Crystal & Symmetry & System & Functional & Result \\
\hline
alpha-PbO2-type GeO2 & Pbcn & +5.4% shear strain between [001] and [010] & PET-OMAD-S (machine-learned potential) & strain-induced change in total energy 10.41 meV/atom; τ$_{shear}$ 6.675 GPa \\
SiSe2 & I-42d & +3.6% biaxial strain in the (001) plane, other dimensions held & DFT-r2SCAN & strain-induced change in total energy 8.766 meV/atom; average in-plane stress (tensile positive) 1.408 GPa \\
Sc2InAlN4 & C2/m & -1.6% uniaxial strain along [100] & DFT-r2SCAN & strain-induced change in total energy 3.553 meV/atom; axial stress under uniaxial loading (tensile positive) -6.206 GPa \\
LiSeSbS & Pm & +1.5% shear strain between [001] and [010] & PET-OMat-S (machine-learned potential) & strain-induced change in total energy 0.193 meV/atom; τ$_{shear}$ 0.160 GPa \\